Computed values

crystal, symmetry, case, theory, remark, result
Bi2Ge2S7, "C2/m, monoclinic", -, WC, -, V/N 25.7 Å3/atom
Nb2Se, P4/nmm, -2% biaxial strain in the (001) plane, HSE06+D3(BJ), -, calculated bandgap 0.00 eV
InGaAlSb3 (indium gallium aluminum antimonide), "P3m1, trigonal", -, PET-MAD-S 1.6 (machine-learned potential), -, lowest zone-center optical phonon frequency (negative if imaginary) 36.38 cm^-1
CaInVF6 (calcium indium vanadium fluoride), "P312, trigonal", -1% axial strain in the [0001] direction, DFT-r2SCAN, -, largest atomic spin magnetic moment 1.856 μB; E_strain 0.291 meV/atom; applied uniaxial stress (σ > 0 for tension) -0.202 GPa
HfZrCo4, F-43m, -, DFT-r2SCAN, -, V/N 13.2 Å3/atom
BeMnS2 (beryllium manganese sulfide), "I-42d, tetragonal", under 4.5 GPa pressure, DFT-HSE06, -, effective mass of electrons 0.82 m₀
Mn6Si (manganese silicide), "R-3m, rhombohedral", -, SevenNet-l3i5 (machine-learned potential), -, c44 56.90 GPa; ν (Hill average) 0.338; isotropic aggregate V_P 6.185 km s⁻¹; transverse sound velocity v_t of the polycrystalline aggregate 3.062 km s⁻¹; elastic-constant Debye temperature T_D 458.1 K
TiVPtS6 (titanium vanadium platinum sulfide), "Cm, monoclinic", -, r2SCAN+D3(BJ), -, V/N 18.6 Å3/atom
NaLiRu2S6, C2, -, MACE-MPA-0 (machine-learned potential), without LO-TO splitting, highest optical phonon frequency at Γ 428 cm^-1
ZrS3 (zirconium trisulfide), "Cmcm, orthorhombic", under 3 GPa pressure, HSE06+D3, -, V/N 19.9 Å3/atom
Ba-Co compound Ba4Co, "Pm-3m, cubic", -, DFT-HSE06, -, ν (Hill average) 0.201; isotropic aggregate V_P 2.457 km s⁻¹; transverse sound velocity v_t of the polycrystalline aggregate 1.504 km s⁻¹; elastic-constant Debye temperature T_D 135.7 K
ordered Si1.5Sn0.5C, "P3m1, trigonal", under 4 GPa pressure, DFT-HSE06, -, electronic DOS in a window of about ±0.4 eV centered on the Fermi energy 0.080 states/eV per atom